{"compound": "amorphous HfO2 with 6.7 OH per 100 Å² of surface", "system": "tetrakis(dimethylamido)hafnium adsorbed on a full inhibitor layer of 1-hexyne (bound by BuCCH + OH* → C6H9* + H2O; 5.0 per nm²), surface cell area 1.19 nm²", "method": "transition-state theory on r2SCAN+rVV10", "remark": "not checked against measurements; one patch of a glass that a learned potential made; with estimated vibrations", "Arrhenius activation energy of molecular desorption (250 °C) [eV]": 0.68, "log10 of the prefactor of molecular desorption in s⁻¹ (250 °C)": 19.1, "log10 of the rate constant of molecular desorption in s⁻¹ (150 °C)": 11.0, "log10 of the rate constant of molecular desorption in s⁻¹ (250 °C)": 12.6}
{"compound": "bare TiN(100)", "system": "tricarbonyl(trimethylenemethane)ruthenium adsorbed on a full inhibitor layer of 1,3-dimethylimidazol-2-ylidene (bound by IMe → C5H7N2* + ½ H2; 3.4 per nm²), less one molecule per cell,, 1.78 nm² cell", "method": "transition-state theory on optB88-vdW//r2SCAN+rVV10", "remark": "not checked against measurements; with estimated vibrations", "Arrhenius activation energy of molecular desorption (250 °C) [eV]": 0.78, "log10 of the rate constant of molecular desorption in s⁻¹ (150 °C)": 8.3, "log10 of the rate constant of molecular desorption in s⁻¹ (250 °C)": 10.1, "log10 of the rate constant of molecular desorption in s⁻¹ (350 °C)": 11.3}
{"compound": "clean (0001) surface of ruthenium", "system": "bis(ethylcyclopentadienyl)ruthenium adsorbed on a full inhibitor layer of (tert-butyl)(dimethylamino)dimethylsilane (bound by SiMe2(tBu)(NMe2) → SiC8H20N* + ½ H2; 1.9 per nm²), less one molecule per cell,, surface cell area 1.57 nm²", "method": "transition-state theory on rev-vdW-DF2//r2SCAN+rVV10", "remark": "not checked against measurements; the inhibitors move aside, over an unknown barrier; with estimated vibrations", "Arrhenius activation energy of molecular desorption (250 °C) [eV]": 1.66, "log10 of the rate constant of molecular desorption in s⁻¹ (150 °C)": -1.3, "log10 of the rate constant of molecular desorption in s⁻¹ (250 °C)": 2.5, "log10 of the rate constant of molecular desorption in s⁻¹ (350 °C)": 5.1}